When Al₃CoIr₂ in #123 is calculated with r2SCAN meta-GGA, the single-crystal elastic constant C13 is 149.8 GPa, the single-crystal elastic constant C33 is 377.3 GPa, the single-crystal elastic constant C44 is 146.3 GPa, the largest local spin magnetic moment μ_spin is 0.689 μ_B, the Poisson's ratio (Voigt–Reuss–Hill average) is 0.252 and the longitudinal wave velocity of the polycrystalline aggregate is 6.009 km s⁻¹.
We ran rVV10 on ordered Na₀.₅Li₀.₅TaS₂ in #164 and found that its single-crystal elastic constant C13 is 39.30 GPa, its single-crystal elastic constant C33 is 136.9 GPa, its single-crystal elastic constant C44 is 44.42 GPa, its Poisson's ratio (Voigt–Reuss–Hill average) is 0.230, its longitudinal wave velocity of the polycrystalline aggregate is 4.984 km s⁻¹ and its aggregate shear-wave velocity VS is 2.952 km s⁻¹.
We ran AM05 on HgLiTe₂Tl in #119 and found that its single-crystal elastic constant C13 is 19.59 GPa, its single-crystal elastic constant C33 is 53.50 GPa, its single-crystal elastic constant C44 is 4.37 GPa and its Poisson's ratio (Voigt–Reuss–Hill average) is 0.363.
When LaYSbAs in R3m is calculated with DFT (PBEsol), the single-crystal elastic constant C13 is 52.37 GPa, the single-crystal elastic constant C33 is 103.3 GPa, the single-crystal elastic constant C44 is 57.57 GPa, the Poisson's ratio (Voigt–Reuss–Hill average) is 0.262, the longitudinal wave velocity of the polycrystalline aggregate is 4.393 km s⁻¹ and the aggregate shear-wave velocity VS is 2.494 km s⁻¹.